Computed values

the gas-phase dissociative electron attachment e⁻ + HfCp(NH2)2 → Hf(NH2)2 + Cp⁻ was studied in PBE0-D3(BJ)//ωB97X-D3(BJ) (remark: not checked against measurements; the spin-orbit correction may lower a closed shell slightly too much), where its thermodynamic energy threshold E_thr at 0 K equals 2.63 eV. Within rev-vdW-DF2, Br–H bond cleavage (HBr* → Br* + H*) on the Si termination of hexagonal MoSi₂(101̄1) (remark: not checked against measurements; the surface itself rearranges) is found to have a reaction energy E_rxn, non-interacting separate adsorbates of -1.60 eV. Within r2SCAN-D4/SMD//B3LYP-D4, Ge–O bond cleavage in GeCl₃-OGeH₃ (a cluster model of GeO₂) by HCl in aqueous solution (3 further explicit waters, etchant at 1 mol/L, its parts already together, associative path) (remark: this method missed its lab check) is found to have a Gibbs energy change ΔG for forming the prereaction complex from the separated reactants at 25 °C of 29.0 kJ/mol, a relative Gibbs energy of TS1 (Ge-Cl formation, 25 °C, separated reactants taken as zero) of 46.1 kJ/mol, a relative Gibbs energy of intermediate 1 (adduct, 25 °C, separated reactants = 0) of 37.3 kJ/mol, a Gibbs free energy of the second transition state (H transfer) relative to the separated reactants at 25 °C of 40.4 kJ/mol, a G(INT2, adduct) − G(separated reactants) at 25 °C of 46.6 kJ/mol and a ΔG‡ for Ge-O bond cleavage via TS3 measured from the separated reactants at 25 °C of 62.8 kJ/mol. Within DFT (PBEsol), randomly distributed N interstitials in cubic AlRh (Pm3̄m) (11.8 per 100 lattice sites) (remark: a cell changed shape, which a film might not allow; not fully relaxed) is found to have an electronic density of states at the Fermi energy, N(E_F) of 0.33 states/(eV atom). Within RPBE//rev-vdW-DF2, the CoCl₂* + H* → CoCl* + HCl* step on the (110) surface of CoAl with mixed Al/Co termination (remark: the program warned about an electronic state) is found to have an activation barrier with respect to the separately adsorbed reactants of 1.59 eV. The recoil ejection of SiCl from the surface of initially bare Si(100), with buckled dimers (p(2×2)), then modified (added Cl: 6.8 per nm²) (kick along the outward normal to the group SiCl as a whole, which has 3 Si-Si bonds to the surface and whose Si lies 1.94 Å below the highest atom, 1.18 nm² cell at 0 K, one trajectory after a recoil of 9.526 eV) was studied in r2SCAN molecular dynamics, where its maximum retarding force on the recoiling SiCl fragment equals 4.79 eV/Å, its outward z-displacement of SiCl at the point of maximum force equals 1.17 angstrom, its polar angle of the SiCl flight direction upon escape from the surface equals 31 degrees, its lateral kinetic energy of SiCl as it clears the surface equals 0.18 eV, its internal kinetic energy E_kin,int of SiCl on clearing the surface equals 0.52 eV and its slab kinetic energy as SiCl clears the surface equals 1.09 eV. Within r2SCAN+rVV10, Ta(NMe2)5 adsorbed on bare Ir(111) (coverage 0.98 per nm², intact) (remark: partly dissociated, with a bond stretched by over 18%) is found to have a length of the shortest adsorbate-to-surface Ta-Ir bond of 2.71 angstrom, a length of the shortest adsorbate-to-surface N-Ir bond of 2.14 angstrom, a largest change in tantalum-nitrogen bond length on adsorption of 0.465 angstrom, a largest change in carbon-nitrogen bond length on adsorption of 0.033 angstrom and a largest change in carbon-hydrogen bond length on adsorption of 0.011 angstrom. the Mo(321)-mediated conversion of the SiOC(CH₃)(CHC(CH₃)(O)) adsorbate to acetylacetonate and Si adspecies (acac: acetylacetonate) was studied in optB88-vdW//rev-vdW-DF2 (remark: the same calculation in rev-vdW-DF2 missed its lab check), where its forward barrier E_a,fwd, referenced to the adsorbed reactant equals 0.01 eV. The reaction Si2H6 → SiH2(SiH3)* + H* (opening one of the surface's Si-O bonds) on dried a-SiO₂ with strained, exposed Si sites and 1.4 free OH/nm² (1.45 nm² cell, gas at 10 Pa) was studied in transition-state theory on rev-vdW-DF2//r2SCAN+rVV10 (remark: this method missed its lab check on sticking probabilities; a lower, reacted state exists; one patch of a glass that a learned potential made; the product can fall back, so it assumes a further step that takes 1 s; the slab has a lower form), where its log10(r_net / s⁻¹) per site at 150 °C, competing reactions neglected equals -1.1, its log10(r_net / s⁻¹) per site at 250 °C, competing reactions neglected equals -1.0, its log10(r_net / s⁻¹) per site at 350 °C, competing reactions neglected equals -1.5 and its log10(r_net / s⁻¹) per site at 450 °C, competing reactions neglected equals -2.8. Within r2SCAN+rVV10//rev-vdW-DF2, the reaction Ru(PhEt)(chd)* + O* → Ru(cyclo[C(CHCH3)CHCHCHCHCH])(chd)* + OH* on Ru(0001) precovered with 7.5 O per nm² (1.59 nm² cell, PhEt: ethylbenzene, chd: 1,3-cyclohexadiene) (remark: the same calculation in rev-vdW-DF2 missed its lab check on clean surfaces' barriers) is found to have an activation barrier with respect to the separately adsorbed reactants of 1.83 eV. the gas-phase reaction Ru(C2H4)(CO)4 → Ru(CO)4 + C2H4 was studied in CCSD(T)//PBE0-D3(BJ), where its bond dissociation enthalpy at 298 K equals 126.0 kJ/mol. The reaction [C2F3O2]* + Ru(tmm)(CO)3 → [C2F3O2]Ru(tmm)(CO)2* + CO (Ru(tmm)(CO)3 = tricarbonyl(trimethylenemethane)ruthenium) at a full inhibitor layer of CF3COOH (bound by CF3COOH → C2O2F3* + ½ H2; 6.1 per nm²) on bare (111) face of copper (1.48 nm² cell) was studied in r2SCAN+rVV10 (remark: a spectator ligand has slipped on or left its metal), where its Bader atomic charge of the O atom taking part in the reaction, at the transition state equals -1.20 e, its Bader atomic charge of the Ru atom taking part in the reaction, at the transition state equals 1.00 e and its Bader atomic charge of the C atom taking part in the reaction, at the transition state equals 1.21 e. the gas-phase dissociation SnMe(NMe2)3 → SnMe(NMe2)2 + NMe2 was studied in ωB97M-V//ωB97X-D3(BJ) (remark: not checked against measurements), where its energy required to break the bond at T = 0 K equals 2.55 eV. Within CCSD(T)//ωB97X-D3(BJ), the gas-phase dissociative electron attachment e⁻ + Ir(CO)(CNMe) → Ir(CO)⁻ + CNMe (CNMe: methyl isocyanide) (remark: not checked against measurements; includes a large, rough spin-orbit shift) is found to have a thermodynamic energy threshold E_thr at 0 K of 0.84 eV. the gas-phase electron-impact dissociative ionization e + InH(OH) → InH⁺ + OH + 2e was studied in CCSD(T)//ωB97X-D3(BJ) (remark: not checked against measurements), where its thermodynamic energy threshold E_thr at 0 K equals 10.43 eV. A Sr substitutional on Ga in GaN (net spin 2 μB at charge +1 and 1 μB at charge 0) was studied in r2SCAN meta-GGA (remark: the carrier changes its orbital on the way; one charge would lose its carrier to a band; from an extrapolated curve; such barriers missed their lab check, and real ones can be far lower), where its Marcus barrier for hole capture in charge state 0 equals 0.12 eV. Within scalar-relativistic LDA, an isolated pair of neutral Al and Pb atoms (lowest electronic state found, relative to the separate atoms) (remark: not checked against measurements; lacks spin-orbit coupling, which matters here) is found to have an interaction energy ΔE_int at 1 Å of 132.0 eV, an interaction energy ΔE_int at 1.1 Å of 84.59 eV, an interaction energy ΔE_int at 1.2 Å of 55.11 eV, an interaction energy ΔE_int at 1.3 Å of 36.29 eV, an interaction energy ΔE_int at 1.4 Å of 23.92 eV and an interaction energy ΔE_int at 1.5 Å of 15.58 eV. An In atom (bonded to 5 O and 1 H; to 6 O without the defect; 2.16 Å from the defect) at an O vacancy holding two H (charge +2; as one H on metal and a hydroxyl; the missing O was bonded to 3 In and 1 Zn; nearest metals In at 2.0 Å, In at 2.5 Å, In at 2.6 Å, Zn at 2.6 Å and In at 3.6 Å) in amorphous indium gallium zinc oxide with an atomic ratio of In:Ga:Zn = 5:1:3 was studied in HSE06 on r2SCAN geometries (remark: such values missed their lab check, which had only other elements; a learned potential made the glass), where its QCC C_Q for In-115 equals 198 MHz. Within r2SCAN+SOC, Li2AgIn (F-43m) (r2SCAN structure) is found to have an areal ballistic conductance for transport normal to the (001) plane of 0.768 ×10¹⁵ S/m², an areal ballistic conductance for transport normal to the (110) plane of 0.748 ×10¹⁵ S/m² and an areal ballistic conductance for transport normal to the (111) plane of 0.772 ×10¹⁵ S/m². the reaction Hf(N(CH3)2)3(NH2)* → Hf(N(CH3)2)3* + NH2* on Hf/N-terminated HfN(100) was studied in r2SCAN+rVV10//rev-vdW-DF2 (remark: this method puts whole depositions too far uphill; the program warned about an electronic state), where its reaction energy E_rxn, non-interacting separate adsorbates equals 0.83 eV. Within rev-vdW-DF2, the step in which adsorbed TiI₄ and adsorbed SiH₃ react to give adsorbed TiI₃ and adsorbed SiH₃I on Si/Ti-terminated Ti₅Si₃(0001) (remark: this method missed its lab check; the program warned about an electronic state) is found to have an activation barrier with respect to the separately adsorbed reactants of 1.14 eV. the gas-phase reaction HfCpCl3 + SiCl(OSiH3)3 → HfCl4 + Si(OSiH3)3(cyclo[CHCHCHCHCH]) (second reactant: a molecular model of a chloride; surface modeled: silica) was studied in transition-state theory with Eckart tunneling on ωB97M-V//ωB97X-D3(BJ) (remark: not checked against measurements), where its log₁₀ reaction probability per collision (100 °C, high-pressure limit) equals -36.8, its log₁₀ reaction probability per collision (200 °C, high-pressure limit) equals -30.9, its log₁₀ reaction probability per collision (300 °C, high-pressure limit) equals -27.0 and its log₁₀ reaction probability per collision (400 °C, high-pressure limit) equals -24.2. Within PBE0-D3(BJ) on r2SCAN+rVV10 geometries, the reaction Si-H + HF → Si-F + H2 of one molecule with one Si-H bond in hydrogenated amorphous silicon carbide (SiC:H) with 42% H (modelled as Si40C44H60) (at one 1.48 Å bond picked as typical, with the attacked Si bonded to 1 H and 3 C, and the leaving H to 1 Si) (remark: barely checked against measurements; the glass is a bond-switching model; probably about 0.2 eV too low, to judge by coupled cluster on molecules) is found to have a relative TS energy ΔE_TS (w.r.t. the gas-phase reactant and guest-free glass) of 1.63 eV and a reaction barrier measured from the molecule's most stable state beside the bond of 1.92 eV. the gas-phase reaction WOCl4 + HF → WOFCl3 + HCl was studied in PBE0-D3(BJ), where its modulus of the imaginary harmonic frequency of the transition structure equals 410 cm-1, its length of the F-H bond being cleaved at the first-order saddle point equals 1.126 angstrom, its length of the W-Cl bond being cleaved at the first-order saddle point equals 2.672 angstrom, its R_TS(Cl-H) for bond formation equals 1.582 angstrom and its R_TS(W-F) for bond formation equals 2.116 angstrom. AlF₂* → AlF* + F* on Al/Ir-terminated IrAl(110) was studied in RPBE//rev-vdW-DF2 (remark: this method puts whole depositions too far uphill), where its reaction energy E_rxn, non-interacting separate adsorbates equals 0.74 eV. Ordered Sn-for-Ge substitution (1 per 2 Ge sites) in Ge (Fd3̄m) (neutral GeSn cell of symmetry F-43m, in shear on (111) along [11-2], other stresses relaxed) was studied in r2SCAN meta-GGA, where its ΔV/V_0 at shear strain γ = 21% equals -0.9 %, its ΔV/V_0 at shear strain γ = 24.5% equals -1.4 %, its ΔV/V_0 at shear strain γ = 28% equals -2.0 % and its ΔV/V_0 at shear strain γ = 31.5% equals -2.7 %. Within ωB97X-D3(BJ), the gas-phase abstraction MoH2Cp2 + OH → MoHCp2 + H2O is found to have a Mo–H bond distance (reacting bond, first reactant) of 1.67 angstrom, a Mo–H Mayer bond order in the first reactant (reacting bond) of 0.84 and a Hirshfeld charge of Mo in the first reactant of 0.35 e. Within RPBE on r2SCAN geometries, iron on a ruthenium site at an antiphase domain boundary lying on (112) in cubic AlRu (Pm3̄m) (with a shift of 1/2[11-1], after sliding sideways from the ideal structure) (remark: not checked against measurements) is found to have a ΔE_seg (site adjacent to the fault plane, nearest position, negative = segregation favored) of -0.251 eV. the gas-phase dissociation ZnCl(dmae) → Zn(dmae) + Cl (dmae: 2-dimethylaminoethoxo) was studied in r2SCAN-D4//ωB97X-D3(BJ) (remark: not checked against measurements), where its energy required to break the bond at T = 0 K equals 4.66 eV. Within r2SCAN meta-GGA, an In atom (bonded to 5 O at 1.99 to 2.37 Å) in low-density non-crystalline InGaZnO₄ (mass density 4.75 g/cm³) (defect-free, quenched sample 4) (remark: such values missed their lab check, which had only other elements; a learned potential made the glass) is found to have a QCC C_Q for In-115 of -244 MHz and a quadrupole asymmetry parameter η of 0.53. An In substitutional on Y in YAG (Al₅Y₃O₁₂) (Ia3̄d) was studied in r2SCAN meta-GGA, where its no. of unpaired electrons for defect charge +1 equals 1 and its no. of unpaired electrons for defect charge 0 equals 0.0. HfO₂ (polar orthorhombic Pca2₁) doped with La on 12.5% of the cation sublattice and charge-balanced by vacancies on 3.12% of O sites ((111) film at 0% biaxial strain, one quasi-random Hf28La4O62 cell, single domain, axis 1 the long one and 3 along the polarization as counted from fluorite) was studied in r2SCAN+rVV10 (remark: not checked against measurements), where its piezoelectric stress constant e33 equals -0.32 C/m², its piezoelectric stress constant e31 equals -0.78 C/m², its piezoelectric stress constant e32 equals -1.01 C/m², its piezoelectric stress constant e15 equals 0.00 C/m² and its piezoelectric stress constant e24 equals 0.59 C/m².